Calculations on Ga vacancy near the pseudomorphic Al₀.₅Ga₀.₅N/GaN(0001) interface (1.6 Å into the GaN from interface 2, the N face, (000-1), of GaN against Al0.5Ga0.5N, at a site bonded to 4 N) with HISS (remark: one site in one model; a metastable level in HSE06; the defect moves or rebonds away from this site; not converged with the cell's size; the same calculation in HSE06 missed its lab check) yield an ε(+3/+2) − E_VBM, GaN of 1.33 eV.
Calculations on a near-interface H_i at the GaN(0001)/Al₂SiO₅ interface (1.8 Å into the GaN from interface 1, the Ga face, (0001), of GaN against Al2SiO5, bonded to 1 N at charge +1, bonded to 1 Ga at charge -1) with TASK (remark: one site in one model; a metastable level in HSE06; the H stays a proton, with its electrons on the stack's own atoms; the same calculation in HSE06 missed its lab check) yield an ε(+1/0) − E_VBM, GaN of 2.78 eV.
With hybrid DFT (HSE06), we obtain for a dangling bond on a Ga atom bonded to three N, with H added, near the interface of Si₃N₄ on GaN(1-100) (0.6 Å into the GaN from interface 1) (remark: one site in one model; a metastable level; a lower structure may be missing; the carrier is trapped on other atoms nearby; this method missed its lab check) an ε(+1/0) − E_VBM, GaN of 1.11 eV.
Calculations on F on N's site with added H near the interface of Al2O3 on GaN(0001) (4.7 Å into the GaN from interface 1, the Ga face, (0001), of GaN against Al2O3) with HISS (remark: one site in one model; its depth differs with its charge; the same calculation in HSE06 missed its lab check) yield an ε(+3/+1) − E_VBM, GaN of 1.78 eV.
Calculations on a Ga vacancy near the interface of SiO2 on the polar faces of GaN (0.6 Å into the GaN from interface 1, the Ga face, (0001), of GaN against SiO2, at a site bonded to 3 N + 1 O) with hybrid DFT (HSE06) (remark: one site in one model; a nearby site is lower; a lower state of another sort isn't counted; includes a wider rearrangement of the stack; this method missed its lab check) yield an ε(-2/-3) − E_VBM, GaN of 2.92 eV, a trap level (-2/-3) below E_C of GaN of 0.29 eV, a Fermi level above the amorphous SiO₂ VBM at which charge states -2 and -3 have equal formation energy of 3.95 eV and a depth of the (-2/-3) defect level below the conduction band edge of amorphous SiO₂ of 3.52 eV.
Calculations on a near-interface O_i at the GaN(0001)/HfO₂ interface (5.4 Å into the GaN from interface 2, the N face, (000-1), of GaN against HfO2, bonded to 4 Ga at charge +2, bonded to 2 Ga + 1 N at charge 0) with TASK (remark: one site in one model; a metastable level in HSE06; includes a wider rearrangement of the stack; the defect moves or rebonds away from this site; the same calculation in HSE06 missed its lab check) yield an ε(+2/+1) − E_VBM, GaN of 1.21 eV and an ε(+1/0) − E_VBM, GaN of 0.88 eV.
Calculations on a Ga vacancy near the interface of pseudomorphic Al0.25Ga0.75N on GaN(0001) (1.0 Å into the Al0.25Ga0.75N from interface 2, the N face, (000-1), of GaN against Al0.25Ga0.75N, at a site bonded to 4 N) with HISS (remark: one site in one model; the same calculation in HSE06 missed its lab check) yield an ε(0/-1) − E_VBM, GaN of 1.59 eV, an ε(-1/-2) − E_VBM, GaN of 2.19 eV and an ε(-2/-3) − E_VBM, GaN of 2.61 eV.